## CuAgI2 (P-4m2, no. 115)
DFT-PBE results
remark: doubtful: it includes the strain energy of another functional's geometry
ΔE_f: -0.27 eV per atom

## HfC (P3m1)
optB88-vdW results
ΔE_f: 0.25 eV per atom
measured: HfC (Fm-3m): formation enthalpy = -226 kJ/mol, or -1.17 eV/atom (298 K)

## CdZnAsBr (R3m, no. 160)
PET-MAD-S 1.6+D3(BJ) (machine-learned potential) results
ΔE_f: -0.42 eV per atom

## CdTiSb2 (R3m, no. 160)
PET-OMAD-S (machine-learned potential) results
ΔE_f: 0.09 eV per atom

## MnCoPt3Ni3 (P4mm)
DFT-r2SCAN results
remark: doubtful: it includes the strain energy of another functional's geometry
ΔE_f: -0.20 eV per atom

## CdHgTe2 (Cm), Cm order with 39% unlike pairs
DFT-PBEsol results
ΔE_f: -0.26 eV per atom

## CuInW2O8 (P2)
DFT-r2SCAN results
remark: doubtful: it includes the strain energy of another functional's geometry
ΔE_f: -2.00 eV per atom

## Bi4S3Te3 (P2/m, no. 10)
r²SCAN+D3(BJ) results
ΔE_f: -0.34 eV per atom

## CaSrZr2O6 (Amm2, no. 38)
SevenNet-0+D3(BJ) (machine-learned potential) results
ΔE_f: -3.26 eV per atom

## Ba2N (R-3m, no. 166)
rSCAN results
remark: doubtful: it includes the strain energy of another functional's geometry
ΔE_f: -0.61 eV per atom

## Al2InN3 (I4/mmm, no. 139)
DFT (LDA) results
ΔE_f: -0.88 eV per atom

## Al2PAs (F-43m, no. 216)
DFT-PBEsol results
ΔE_f: -0.50 eV per atom

## SbMoN (P4/nmm, no. 129)
MACE-MPA-0 (machine-learned potential) results
ΔE_f: 0.41 eV per atom

## Li2AuSn (F-43m, no. 216)
DFT-PBE results
remark: doubtful: it includes the strain energy of another functional's geometry
ΔE_f: -0.52 eV per atom

## InAl2Sb3 (P3m1, no. 156)
BLYP+D3 results
ΔE_f: -0.35 eV per atom

## MgB2ZrO6 (R-3, no. 148)
DFT-PBE results
ΔE_f: -2.75 eV per atom